Computed values

Formula & Space group & System & Theory & Calculated band gap [eV] \\
\hline
WN & Pm$\bar{3}$m & -1% equibiaxial strain in (001) & HSE06 & 0.00 \\
SrLa$_2$AlC & P4/mmm & fixed SrLa$_2$AlO cell & HSE06 & 0.00 \\
NiCo$_3$ & Pmmm & - & PBEsol+DMFT & 0.00 \\
NbMo4 & R-3m & - & HISS & 0.00 \\
Ca$_3$Zn$_2$Ga & P4/mmm & +1% equibiaxial strain in (100) & MS-B86bl & 0.00 \\
CdSnZn$_2$Te$_4$ & C2/m & - & PBEsol & 0.00 \\
cubic RbMgCl$_3$ & - & +1% equibiaxial strain in (110) & DD-r²SCANH & 7.83 \\
TiAu$_4$ & I4/m & +1.5% strain along [100], no Poisson relaxation & HSE06 & 0.00 \\
Ag$_4$Al$_3$ & Immm & -1% equibiaxial strain in (001) & LDA & 0.00 \\
CaAu$_2$SiSTe$_3$ & Cm & - & r²SCAN+D3(BJ)-ATM & 1.12 \\
CdSiN2 & I-42d & +1.2% biaxial strain in the (001) plane & r2SCAN & 2.17 \\
Y$_2$NiZn & P4/mmm & - & optB86b-vdW & 0.00 \\